iPrOH adsorbed on bare monoclinic HfO2(001), adsorbed as the whole molecule, 0.95 per square nanometre by r2SCAN+rVV10 (remark: the surface is metastable, as it has a lower form; at best metastable, as a reacted form is lower in r2SCAN+rVV10; a bond of the surface opens) => minimum O-Hf distance between adsorbate O and surface Hf 2.17 Å, shortest H···acceptor distance in an O-H···O hydrogen bond from the adsorbate 1.58 Å, largest adsorption-induced change in O-H bond length 0.072 Å, largest adsorption-induced change in C-O bond length 0.043 Å